First-principles data

amorphous Ga-Zn oxide (Ga:Zn = 2:1), Ga atom (bonded to 4 O and 1 H; to 4 O without the defect; 2.13 Å from the defect) at interstitial H (charge -1; as H on metal; nearest metals Ga at 1.6 Å, Ga at 2.1 Å, Ga at 2.9 Å, Zn at 3.1 Å and Zn at 3.2 Å) by HSE06 on r2SCAN geometries (remark: such values missed their lab check; a learned potential made the glass; usually not the lowest form at this charge; includes a lasting rearrangement of the glass) => ⁷¹Ga quadrupole coupling constant (C_Q) -25.9 MHz
the reaction Al(C2H5)(CH3)* → Al(CH3)* + C2H5* on Al-terminated Al3Ta(110) by harmonic transition-state theory on r2SCAN+rVV10//rev-vdW-DF2 (remark: the same calculation in rev-vdW-DF2 missed its lab check on barriers) => log10 of the forward rate coefficient in s⁻¹ at 200 °C 10.5, log10 of the forward rate coefficient in s⁻¹ at 300 °C 11.2, log10 of the forward rate coefficient in s⁻¹ at 400 °C 11.6, log10 of the reverse rate constant in s⁻¹ at 300 °C, per site at unit coverages 13.1
reaction Co(EtCp)2(g) + 4 SiH3Cl(g) → CoSi2(s) + 2 cyclo[C(CHCH3)CHCHCHCH](g) + 2 SiCl2(g) + 7 H2(g) by RPBE//rev-vdW-DF2 (remark: this method missed its lab check, putting depositions too far uphill) => ZPE-uncorrected reaction energy (electronic energies only) 2.81 eV, ΔrG at 200 °C, pi = 1 bar for every gas -1.37 eV, ΔrG at 300 °C, pi = 1 bar for every gas -2.12 eV, ΔrG at 400 °C, pi = 1 bar for every gas -2.89 eV
TaP [I41md], free-standing 0.57 nm thick (001) film, 4 atomic layers, unlike faces with the top one Ta-terminated by r2SCAN (remark: not checked against measurements; magnetic here, unlike the bulk, perhaps spuriously) => E − E_bulk per atom at 0 K 0.898 eV per atom, energy relative to bulk, normalised to the nominal surface area (T = 0 K) 2.60 J m-2
surface step CCCC(ads) → CCC(ads) + C(ads) on C54-phase TiSi₂(111) with Si termination by rev-vdW-DF2 => carbon–carbon distance in the transition structure (bond being broken) 2.01 angstrom, modulus of the imaginary harmonic frequency of the transition structure on a rigid slab 471 cm^-1, Bader charge on the adsorbate in the transition state (net) -4.36 e, ZPE correction to the forward barrier -0.05 eV
Co(CH₃CH(CH₃)NCHCHNC(CH₃)CH₃)* → Co* + CH₃CH(CH₃)NCHCHNC(CH₃)CH₃* over the Al/Co-terminated CoAl (110) surface by harmonic transition-state theory on optB88-vdW//rev-vdW-DF2 (remark: the same calculation in rev-vdW-DF2 missed its lab check on barriers; the program warned about an electronic state; the saddle has no imaginary mode on a rigid slab) => log10 of the reverse rate constant in s⁻¹ at 300 °C, per site at unit coverages 2.7
anatase TiO₂ (101) surface without adsorbates, etch step CH2F2(g) → CH2F (on 1 O and 1 Ti) + F (on 1 Ti) (CH2F2 breaking its C-F bond), periodic slab with a lateral area of 1.16 nm² by r2SCAN+rVV10 => ΔE_ZPE, adsorbed reactant to TS -0.04 eV, ZPE correction to the transition-state energy relative to the separated reactants -0.01 eV, zero-point contribution to the adsorption energy of the reactant 0.02 eV, change in zero-point energy from the separated reactants to the product 0.02 eV
bare TiN(100) slab, reaction MoO2Cl2 → MoO2Cl2* (between the inhibitors) at a full inhibitor layer of benzotriazole (bound by benzotriazole → C6H4N3* + ½ H2; 5.0 per nm²), less one molecule per cell,, lateral cell area: 1.78 nm² by optB88-vdW//r2SCAN+rVV10 (remark: not checked against measurements; the top may be a constrained point on the way into the layer) => ΔE‡ relative to the separated reactants 0.58 eV